Simulation summary

TiMoSe2Te2 in C2/m was studied in r²SCAN+D3(BJ), where its ΔH_f equals -0.66 eV/atom.
Within PBEsol, Sc2Hf2O7 in Fd-3m is found to have an effective mass of electrons of 0.64 m₀.